With ωB97M-V//ωB97X-D3(BJ), we obtain for the gas-phase dissociation GeMe2Cl → GeMeCl + CH3 (remark: not checked against measurements) a bond dissociation energy at 0 K of 1.66 eV.

Calculations on a complex of a Pt substitutional and a N substitutional in elemental silicon-I (charge 0, spin 1/2, about C1 symmetry, nucleus: Pt with 3 Si at 2.33 to 2.37 Å and 1 N at 2.48 Å, part of the defect and with the most spin) with HSE06 (remark: transition-metal guests' couplings missed their lab check; this charge is never the stable one; much of the isotropic part may be the PAW potential's error; the orbital term is left out, and may be large) yield an isotropic ¹⁹⁵Pt hyperfine coupling a of -300 MHz.

With HSE06 on r2SCAN+rVV10 geometries, we obtain for B1-phase Al0.83Sc0.17N with Ga occupying 50% of cation sites (stress-free, Ga24Al16Sc8N48 SQS supercell, one configuration) (remark: the same calculation in r2SCAN+rVV10 missed its lab check) an energy relative to the wurtzite phase of 501.2 meV per formula unit.

With PBE0-D3(BJ), we obtain for gaseous ZnMe(hmds) (hmds: bis(trimethylsilyl)amido) a Zn-C distance (centre to ligand) of 1.911 Å, a Zn-N distance (centre to ligand) of 1.828 Å, an intrinsic atomic orbital charge on the central Zn of 1.26 e and a Bader charge on the central Zn of 0.94 e.

With B2GP-PLYP-D3(BJ)//ωB97X-D3(BJ), we obtain for gaseous ZrF4(thf) (name: tetrafluoro(tetrahydrofuran)zirconium) (remark: not checked against measurements) a vertical ionization energy of 11.23 eV and an adiabatic ionization energy (the cation is in loosely held pieces) of 10.11 eV.

Calculations on an O atom (bonded to 4 Hf at 2.08 to 2.24 Å; 4.0 Å into the amorphous HfO2 from the interface) in a stack of HfO2 film on the In-terminated InP(001) substrate with HSE06 ΔSCF (remark: atoms' shifts narrowly missed their lab check; one small model of the interface) yield a core-level O 1s binding-energy shift (relative to the mean line inside the amorphous HfO2) of 0.40 eV.

Calculations on the tetragonal (P42/nmc) phase of ZrO2 with cation-site Nb on 12.5% of cation sites and anion-site N on 6.25% of anion sites (stress-free, Zr28Nb4O60N4 SQS supercell, one configuration) with r2SCAN+rVV10 (remark: not checked against measurements) yield a calculated band gap (counting any defect levels) of 3.4 eV.

With rev-vdW-DF2//r2SCAN+rVV10, we obtain for the reaction [C4H7O]* + MoF6 → F* + [C4H7O]MoF5* at a full inhibitor layer of butanal (bound by butanal → C4H7O* + ½ H2; 5.6 per nm²), less one molecule per cell, on clean TiN(100) (in-plane cell area 1.78 nm²) (remark: not checked against measurements; a lower path may exist; from a constrained structure, not a true saddle; the top may be a constrained point on the way into the layer) a transition-state energy (relative to the separated reactants) of -1.07 eV.

Calculations on Pt_Pd substitutional impurity in unsupported 2D penta-PdSe2 with r2SCAN+rVV10 (remark: not checked against measurements) yield a formation energy when neutral (from fcc Pt and fcc Pd) of -0.03 eV.

Calculations on atomic Cl adsorbed on Pt(111), with a quarter layer of O in fcc hollows (2×2) (coverage of 0.94 nm⁻²) with vdW-DF2 yield a shortest bond from adsorbate Cl to surface Pt of 2.37 Å.

Calculations on the reaction O-H* + MoCl5 → O-MoCl4* + HCl at a full inhibitor layer of benzotriazole (bound by benzotriazole + OH* → C6H4N3* + H2O; 2.1 per nm²) on amorphous SiO2 surface with an OH density of 4.1 nm⁻² (lateral cell area 1.45 nm², under 10 Pa of gas) with transition-state theory on optB88-vdW//r2SCAN+rVV10 (remark: not checked against measurements; one patch of a glass that a learned potential made; the slab has a lower form; with estimated vibrations) yield a log10 of the net rate per site in s⁻¹, ignoring competing reactions (250 °C) of 0.9, a log10 of the net rate per site in s⁻¹, ignoring competing reactions (400 °C) of 0.5 and a log10 of the net rate per site in s⁻¹, ignoring competing reactions (550 °C) of 0.3.

Calculations on the H-transfer step from adsorbed HN(CH3)2 to the Ir(111) surface, HN(CH3)2* → CH3NHCH2* + H* with rev-vdW-DF2 yield a C-H distance in the transition state (breaking bond) of 1.42 Å, a magnitude of the transition state's imaginary frequency (rigid slab) of 786 cm-1, a net Bader charge on the adsorbate in the transition state of 0.22 e and a zero-point correction to the forward barrier of -0.15 eV.

With RPBE + transition-state theory with r2SCAN vibrations, we obtain for an Al vacancy in ReAl6 (Cmcm) (remark: the same calculation in r2SCAN missed its lab check on diffusion in compounds) a log10 of the defect's own diffusion coefficient in cm²/s at 300 °C (along c) of -5.4.

Calculations on the band of the rock of NH2 bonded to Si (2 modes per cell) at the reacting site before the step N-H* + SiMe3Cl → N-SiMe3* + HCl on β-Si3N4(0001) with 6.0 NH2 and 6.0 NH per nm² (1.5 nm² cell) with PBEsol (remark: not checked against measurements) yield an infrared intensity (per cell, field normal to the surface) of 1.0 km/mol.

With DD-RSH-CAM, we obtain for Al-site Zr in wurtzite aluminium nitride (P6_3mc) a distance from the Zr atom to its nearest neighbour, N (charge +1) of 2.02 Å, a displacement of the Zr atom from the lattice site (charge +1) of 0.07 Å, a distance from the Zr atom to its nearest neighbour, N (charge 0) of 2.04 Å, a displacement of the Zr atom from the lattice site (charge 0) of 0.23 Å, a distance from the Zr atom to its nearest neighbour, N (charge -1) of 2.14 Å and a displacement of the Zr atom from the lattice site (charge -1) of 0.35 Å.

With r2SCAN + spin-orbit coupling + Boltzmann transport with a constant mean free path, we obtain for Sn2Mo (P6_222) (r²SCAN geometry) (remark: not checked against measurements) a transverse orbital magnetoresistance Δρ/ρ (averaged over three axes, with field times mean free path at 100 T nm) of 2.3 %, a transverse orbital magnetoresistance Δρ/ρ (averaged over three axes, with field times mean free path at 1000 T nm) of 73 %, a longitudinal orbital magnetoresistance Δρ/ρ (averaged over three axes, with field times mean free path at 100 T nm) of 0.81 % and a longitudinal orbital magnetoresistance Δρ/ρ (averaged over three axes, with field times mean free path at 1000 T nm) of 16 %.

With optB88-vdW//rev-vdW-DF2, we obtain for the reaction MoH2(EtCp)2* + O* → MoH2(EtCp)* + cyclo[C(CH2CH3)(O)CHCHCHCH]* on Mo(110) (remark: this method puts whole depositions too far uphill) a reaction energy (each species adsorbed separately) of 1.10 eV.

With ωB97M-V/SMD//B3LYP-D4, we obtain for the splitting of the Ge–H bond in Ge(GeH3)(OH)2–H (a cluster mimicking Ge) on reaction with HF under aqueous conditions (3 additional explicit water molecules, 1 M etchant, associative mechanism) (remark: this method missed its lab check; in ωB97M-V/SMD it lies below a neighboring minimum, so is no barrier from that side) a Gibbs energy of the first transition state relative to the separated reactants (Ge-F forms and 2 H transfers, 25 °C) of 55.4 kJ/mol.

Calculations on a Hf atom (bonded to 3 O at 1.97 to 2.11 Å and 3 N at 2.24 to 2.31 Å; 0.5 Å into the amorphous HfO2 from the interface at the N face (000-1) of GaN) in a stack of GaN(0001)–HfO2 interface structure with r2SCAN ΔSCF on HSE06 geometries (remark: atoms' shifts narrowly missed their lab check; one small model of the interface; the frozen core made Hf's shifts 21% too large in test molecules) yield a core-level Hf 4f binding-energy shift (relative to the mean line inside the amorphous HfO2) of -0.29 eV.

Calculations on O in an interstitial position in wurtzite gallium mononitride (charge -1, spin 1/2, about Cs symmetry, nucleus: Ga with 1 O at 1.80 Å and 3 N at 1.93 to 1.94 Å, 3.13 Å from the atom with the most spin) with PBEsol on HSE06 geometries (remark: this charge is never the stable one) yield a quadrupole coupling eQVzz/h of ⁶⁹Ga of 37.6 MHz and a net spin on the atom (in its Voronoi cell) of -0.002 electrons.

Calculations on antipolar orthorhombic (Pbca) ZrO2 (clamped to the polar phase's (111) plane at 0% biaxial strain, in its own lowest orientation) with HSE06 on r2SCAN+rVV10 geometries (remark: not checked against measurements) yield a highest filled level relative to the polar Pca21 film's (aligned at the anions) of -0.12 eV and a lowest empty level relative to the polar Pca21 film's (aligned at the anions) of -0.17 eV.

Calculations on a self-supporting (100)-cut sheet of tetragonal anatase (I41/amd) TiO2 made up of 8 layers of cations (under +2% biaxial strain, clean surfaces) with r2SCAN+rVV10 (remark: not checked against measurements) yield a mean cation Bader charge in cation layer 1 (counted from the surface, mean of both faces) of 2.28 e, a mean cation Bader charge in cation layer 2 (counted from the surface, mean of both faces) of 2.33 e, a mean cation Bader charge in cation layer 3 (counted from the surface, mean of both faces) of 2.36 e and a mean cation Bader charge in cation layer 4 (counted from the surface, mean of both faces) of 2.36 e.

Calculations on the gas-phase reaction Ru(hfac)2 + H2O → Ru(OH)(hfac) + Hhfac (hfac: hexafluoroacetylacetonato) with ωB97M(2)//PBE0-D3(BJ) (remark: not checked against measurements; the saddle lies below the separated products; a lower saddle may have been missed; the barrier from the reactants' complex may be much higher) yield an activation enthalpy at 298 K (one step, from separated reactants) of 131.0 kJ/mol.

Calculations on an O atom (neighbours Ga at 1.83 Å (which has 4 O), Zn at 1.91 Å (3 O), In at 2.03 Å (3 O); 2.98 Å from the defect) at an O vacancy holding one H (charge 0; as H on metal; the missing O was bonded to 3 In and 1 Zn; nearest metals In at 2.1 Å, Zn at 2.3 Å, In at 2.5 Å, In at 2.8 Å and Ga at 3.0 Å) in amorphous form of InGaZnO4 with HSE06 on r2SCAN geometries (remark: not checked against measurements; a learned potential made the glass; this form is never the stable one in HSE06) yield an isotropic ¹⁷O hyperfine coupling of -39.3 MHz, a principal ¹⁷O hyperfine value (smallest in size) of -26.9 MHz, a principal ¹⁷O hyperfine value (middle in size) of -27.0 MHz and a principal ¹⁷O hyperfine value (largest in size) of -64.0 MHz.